According to PW91, rhombohedral MgZnGe2O6 (R3, no. 146) ((0001) biaxial strain, ε = +2%) has a calculated energy gap of 2.7 eV.